We ran r²SCAN on the V(Pd)⁰ defect in rhombohedral CuPd in R3̄m (calculated in a cell of 32 atoms) and found that its N(E) within ~0.4 eV of E_F is 0.506 states/eV per atom. When the Ba(Pd)⁰ defect in hexagonal PdBaP in P6̄m2 (calculated in a cell of 24 atoms) is calculated with MVS (remark: doubtful), the N(E) within ~0.4 eV of E_F is 0.332 states/eV per atom. We ran r2SCAN+rVV10 on a neutral Ni vacancy (next to 5 Si and 3 Ti) in Ti2CoNi2Si4 in P3m1 (36-atom cell) and found that its N(E) within ~0.4 eV of E_F is 0.337 states/eV per atom. We ran r²SCAN on hexagonal Al₃MnY₃Ge₂ in P6̄2m (remark: not the ground state) and found that its N(E) within ~0.4 eV of E_F is 0.461 states/eV per atom, its spin polarisation near the Fermi level is -18.24 % and its largest local magnetic moment (spin contribution) is 3.055 Bohr magnetons. When the V(Si)⁰ defect (site 3 of 3) in tetragonal GaIr₃Y₂Si₄ in P4̄m2 (calculated in a cell of 30 atoms) is calculated with PBEsol (remark: doubtful: the average over energy may be far from the value at the Fermi level itself, and can even change the other way), the N(E) within ~0.4 eV of E_F is 0.504 states/eV per atom. We ran HSE06 on Co substituting for Os in PuOsB4 in Cmmm (1 in 4) (remark: not the ground state) and found that its N(E) within ~0.4 eV of E_F is 0.105 states/eV per atom, its spin polarisation near the Fermi level is 19.59 %, its net μ_spin per cell is 19.07 Bohr magnetons and its largest local magnetic moment (spin contribution) is 4.386 Bohr magnetons. When the Lu(Y) defect in hexagonal Ni₃Pt₂Y in P6/mmm (site fraction 1/6) is calculated with HISS, the N(E) within ~0.4 eV of E_F is 0.355 states/eV per atom. When Mg2Pt5Sb in Pbam is calculated with MS-B86bl, the N(E) within ~0.4 eV of E_F is 0.362 states/eV per atom. When tetragonal Rh₂MoMg in P4/mmm is calculated with r2SCAN+SOC, the N(E) within ~0.4 eV of E_F is 0.630 states/eV per atom. We ran r2SCAN+D3(BJ)-ATM on a neutral Hf vacancy in HfZrSe3Te in P-3m1 (36-atom cell) and found that its N(E) within ~0.4 eV of E_F is 0.338 states/eV per atom. When the V(Sb)⁰ defect in tetragonal Ni₄YSb₂ in P4₂/mnm (calculated in a cell of 28 atoms) is calculated with rev-vdW-DF2, the N(E) within ~0.4 eV of E_F is 0.824 states/eV per atom. When the Hᵢ⁰ defect in orthorhombic FeMn₃Nb₄ in Pmmm (calculated in a cell of 32 atoms) is calculated with vdW-DF, the N(E) within ~0.4 eV of E_F is 0.679 states/eV per atom, the spin polarisation near the Fermi level is 22.57 %, the net μ_spin per cell is 4.313 Bohr magnetons and the largest local magnetic moment (spin contribution) is 1.294 Bohr magnetons.